Simulation summary

K2NiFeO4 (I-4) was studied in r2SCAN+rVV10, where its formation energy from the elements equals -1.57 eV atom⁻¹.